Calculated properties

## V8W5 (R-3m), neutral W vacancy (15-fold site), 52-atom cell, V-rich
r²SCAN results
ΔEf: 5.31 eV

## CaCu4In8 (C2/m), neutral Cu vacancy, 26-atom cell, from the pure elements
HSE results
remark: doubtful: it includes the strain energy of another functional's geometry
ΔEf: 0.04 eV

## TaMoSe4, neutral Se vacancy (next to 1 Mo and 2 Ta) in a sheet, 36-atom cell, from the pure elements
GGA-PBEsol results
ΔEf: 2.56 eV

## Sr2Pt3Sn (R-3m), neutral Pt interstitial, 24-atom cell, from the pure elements
GGA-PBEsol results
ΔEf: 3.15 eV

## Ca6 O8 V1 (I4/mmm, tetragonal), neutral O-site vacancy (5-fold site), 30-atom supercell, elemental reference states
WC results
remark: doubtful: it includes the strain energy of another functional's geometry
ΔEf: 6.14 eV

## NbIrNi4 (F-43m), neutral Ni-on-Ir antisite, 24-atom cell, from the pure elements
MACE-MPA-0 (machine-learned potential) results
ΔEf: 0.65 eV

## ZrPt6Ag (P4/mmm), neutral Pt vacancy (next to 4 Ag and 8 Pt), 32-atom cell, from the pure elements
r²SCAN results
ΔEf: 1.45 eV

## Cs2TlMnCl6 (Fm-3m), neutral Cl vacancy, 40-atom cell, from the pure elements
GGA-PBEsol results
ΔEf: 1.35 eV